Σ41 (443)[1-10] symmetric tilt grain boundary in bcc Ta | LAK + Landauer transport (remark: the same calculation in r2SCAN missed its lab check) | RA: 0.746 fΩ m² | mean probability of electron backscattering at the interface: 55.0 % | G/A (Landauer): 0.7367 ×10¹⁵ S/m²
Σ11 (113)[1-10] symmetric tilt grain boundary in bcc W | PBEsol + Landauer transport (remark: the same calculation in r2SCAN missed its lab check) | RA: 1.24 fΩ m² | mean probability of electron backscattering at the interface: 53.9 % | G/A (Landauer): 0.4335 ×10¹⁵ S/m²
Σ29 (520)[001] symmetric tilt grain boundary in fcc Al | PBEsol + Landauer transport (remark: the same calculation in r2SCAN missed its lab check) | RA: 0.332 fΩ m² | mean probability of electron backscattering at the interface: 33.4 % | G/A (Landauer): 1.006 ×10¹⁵ S/m²
the C40 TaSi2(0001) / 6.7 F atoms per nm² / C40 TaSi2(0001) junction, listed from the bottom up, close-packed rows parallel | r²SCAN + Landauer transport (remark: this method missed its lab check on sharp joins of pure metals; an idealized interface) | RA: 5.60 fΩ m² | mean probability of electron backscattering at the interface: 65.8 % | G/A (Landauer): 0.1175 ×10¹⁵ S/m²
asymmetric 75° grain boundary (1 -4 2)/(-1 0 6) in L10 TiAl | LAK + Landauer transport (remark: the same calculation in r2SCAN missed its lab check on pure metals' clean boundaries; a form of nearly equal energy has another resistance; without spin, though a magnetic state lies lower) | RA: 2.35 fΩ m² | mean reflection coefficient for electrons arriving from the (1 -4 2) grain: 67.3 % | mean reflection coefficient for electrons arriving from the (-1 0 6) grain: 62.7 % | G/A (Landauer): 0.2763 ×10¹⁵ S/m²
Sc substituting for Al at the asymmetric 35.4° grain boundary (1 -4 1)/(-11 -4 5) (Σ27) in L12 Al3Sc, lowest arrangement found, 0.94 antisite atoms per nm² | PBEsol + Landauer transport (remark: the same calculation in r2SCAN missed its lab check on pure metals' clean boundaries) | RA: 1.77 fΩ m² | mean reflection coefficient for electrons arriving from the (1 -4 1) grain: 50.9 % | mean reflection coefficient for electrons arriving from the (-11 -4 5) grain: 49.9 % | G/A (Landauer): 0.2844 ×10¹⁵ S/m²
bcc Mo(110)/H/bcc Mo(110) junction with 12.5 H atoms per nm², listed from the bottom up, close-packed rows parallel | PBEsol + Landauer transport (remark: the same calculation in r2SCAN missed its lab check on sharp joins of pure metals; an idealized interface) | RA: 0.320 fΩ m² | mean probability of electron backscattering at the interface: 27.6 % | G/A (Landauer): 0.8638 ×10¹⁵ S/m²
the asymmetric 19.1° tilt grain boundary about [111], (-1 5 -4)/(-1 2 -1) in fcc Rh | LAK + Landauer transport (remark: the same calculation in r2SCAN missed its lab check; a form of nearly equal energy has another resistance) | RA: 0.367 fΩ m² | mean reflection coefficient for electrons arriving from the (-1 5 -4) grain: 46.0 % | mean reflection coefficient for electrons arriving from the (-1 2 -1) grain: 46.2 % | G/A (Landauer): 1.255 ×10¹⁵ S/m²
junction of two C11b-phase MoSi2(110) electrodes with interfacial C at an areal density of 7.1 atoms nm⁻², listed from the bottom up, close-packed rows parallel | LAK + Landauer transport (remark: the same calculation in r2SCAN missed its lab check on sharp joins of pure metals; an idealized interface; sensitive to the cell, as the crystal has few channels; a lower structure may exist) | RA: 9.13 fΩ m² | mean probability of electron backscattering at the interface: 49.6 % | G/A (Landauer): 0.05432 ×10¹⁵ S/m²
the fcc Cu(111) / 6.8 C atoms per nm² / hcp Ru(0001) junction, listed from the bottom up, matched at 13:12 surface cells, strained by up to 1.4%, each crystal's close-packed rows turned from the last one's by 16° | r²SCAN + Landauer transport (remark: this method missed its lab check on sharp joins of pure metals; an idealized interface) | RA: 0.966 fΩ m² | mean electron reflectivity seen from the lower Cu: 47.2 % | average reflection probability R for electrons incident from the upper Ru side: 66.1 % | G/A (Landauer): 0.5865 ×10¹⁵ S/m²
the fcc Cu(111) / Y-terminated CrB-type YSi(010) junction, listed from the bottom up, matched at 6:2 surface cells, strained by up to 1.1%, close-packed rows parallel | r²SCAN + Landauer transport (remark: this method missed its lab check on sharp joins of pure metals; an idealized interface) | RA: 3.48 fΩ m² | mean electron reflectivity seen from the lower Cu: 84.4 % | R̄ for electrons incident from the upper YSi: 37.1 % | G/A (Landauer): 0.1747 ×10¹⁵ S/m²
the Σ5 (310)[001] symmetric tilt grain boundary in fcc Au | PBEsol + Landauer transport (remark: the same calculation in r2SCAN missed its lab check) | RA: 0.233 fΩ m² | mean probability of electron backscattering at the interface: 17.1 % | G/A (Landauer): 0.7360 ×10¹⁵ S/m²